{"compound": "tungsten dinitride (WN2)", "space_group": "R-3m", "method": "HSE03", "bulk modulus B [GPa]": 355}
{"compound": "LiIn5S4Se4", "space_group": "P-42m", "system": "under uniaxial strain of +2% in the [110] direction", "method": "DD-RSH-CAM", "calculated minimum direct band gap [eV]": 2.342}
{"compound": "Zr3S3Se2Te", "space_group": "P3m1", "method": "HSE03", "calculated band gap [eV]": 0.00}
{"compound": "W2V2STe7", "space_group": "P3m1", "system": "-2% biaxial strain in the (0001) plane", "method": "rev-vdW-DF2", "average DOS within approximately ±0.4 eV of the Fermi level [states/eV per atom]": 0.487, "spin polarisation in the vicinity of the Fermi level [%]": -7.01, "maximum local spin moment [Bohr magnetons]": 0.770, "ΔE vs. the undeformed cell [meV/atom]": 9.269, "mean in-plane stress (negative in compression) [GPa]": -2.969}
{"compound": "Cs2MnFeC6N6", "space_group": "Fm-3m", "method": "vdW-DF-cx", "maximum local spin moment [Bohr magnetons]": 4.413}
{"compound": "LaY2Co4Pb2", "space_group": "C2/m", "method": "TASK", "spin polarisation in the vicinity of the Fermi level [%]": -68.19, "maximum local spin moment [Bohr magnetons]": 1.701}
{"compound": "Ir7Ni2", "space_group": "P-31m", "method": "DFT (PBEsol)", "V/N [Å^3/atom]": 13.4}
{"compound": "calcium metatantalate (CaTa2O6)", "space_group": "C2/m", "method": "HSE06 hybrid DFT", "calculated minimum direct band gap [eV]": 5.821}
{"compound": "MgZn5Se6", "space_group": "P-62m", "method": "HSE06 hybrid DFT", "calculated minimum direct band gap [eV]": 1.204}
{"compound": "H5NCl2", "space_group": "Imm2", "system": "strained +5.4% in shear between [010] and [001]", "method": "rev-vdW-DF2", "calculated minimum direct band gap [eV]": 5.300}
{"compound": "Ni2Sn3", "space_group": "P-3m1", "method": "MACE-MPA-0 (machine-learned potential)", "elastic modulus C44 [GPa]": 5.11, "Poisson's ratio ν_H in the Hill approximation": 0.443, "longitudinal sound speed in the polycrystalline material [km s⁻¹]": 3.405, "polycrystalline transverse sound velocity [km s⁻¹]": 1.094, "Debye temperature (elastic) [K]": 137.9}
{"compound": "Ti2Co2SiGe", "space_group": "Pm", "system": "Pm ordering, 58% unlike pairs", "method": "r²SCAN+rVV10", "average DOS within approximately ±0.4 eV of the Fermi level [states/eV per atom]": 0.706}